[DFT (PBEsol)] H-saturated Si(100)-2×1 (two H per dimer, one on each Si), band of the antisymmetric Ru-C stretch of CH bonded to two C and Ru (mixed with the skeletal bend at CH bonded to two C and Ru; one mode per cell) at the reacting site after the step Si-H* + RuCp2 → Si-Ru(C5H5)* + CpH, lateral cell size 1.2 nm² (remark: the product may have lower forms): mean bond length ⟨r⟩ of the stretching bonds = 2.176 Å
[DFT (PBEsol)] SiO2(101) (α-cristobalite, 4.9 single silanols/nm²), band of the antisymmetric Ru-C stretch of CH bonded to two C and Ru (one mode per cell) at the reacting site after the step O-H* + RuCp2 → O-Ru(C5H5)* + CpH, lateral cell size 1.6 nm² (remark: the product may have lower forms): mean bond length ⟨r⟩ of the stretching bonds = 2.079 Å